DFT results

crystal & symmetry & system & theory & remark & result \\
\hline
AlGaZnO4 & No. 160 & - & PBEsol & - & static dielectric constant ε0 13.9 \\
SrMgZnAl2 & I-4m2 & - & MACE-MPA-0 (machine-learned potential) & - & E_form -0.16 eV atom⁻¹ \\
Ba2HfS4 & No. 139 & (001) in-plane biaxial strain of -0.75% & LDA & - & energy relative to the unstrained structure 1.530 meV/atom; mean in-plane normal stress in the tension-positive convention -1.218 GPa \\
rock-salt vanadium monocarbide & No. 225 & sheared by +2.25% between the [110] and [001] axes & PBEsol & - & frequency of the lowest Γ-point optical mode (negative values denote imaginary frequencies) 571.4 cm^-1 \\
Cu2TeCl6 & No. 148 & - & RPA@r²SCAN & - & E_form -0.59 eV atom⁻¹ \\
CdZn2SeTe2 & P2 & +2.4% uniaxial strain along [010], other dimensions held & LDA & doubtful: the gap is so narrow that the bands may be crossed or inverted & calculated VBM–CBM gap 0.07 eV \\
RbKAgNbO4 & No. 82 & - & r²SCAN+D3(BJ)-ATM & doubtful & hole effective mass (harmonic mean over directions) 2.514 m_0 \\
K2CoO2F & No. 164 & - & r2SCAN & doubtful & hole effective mass (harmonic mean over directions) 6.830 m_0 \\